{"compound": "non-crystalline InGaZnO₄", "system": "O atom (neighbours Ga at 1.87 Å (which has 4 O), Zn at 1.90 Å (3 O), Zn at 1.99 Å (4 O), In at 2.36 Å (5 O); 2.94 Å from the defect) at an O vacancy (charge +2; the missing O was bonded to 1 Ga and 2 Zn; nearest metals Zn at 2.6 Å, Zn at 2.8 Å, Zn at 2.9 Å, Ga at 2.9 Å and Ga at 3.5 Å)", "method": "LAK with a full core hole on r2SCAN geometries", "remark": "such values missed their lab check; a learned potential made the glass", "O K-edge XANES onset shift (same atom, with defect minus without) [eV]": 0.08, "ΔE_centroid (O K-edge XAS, relative to the same atom without the defect) [eV]": -0.01}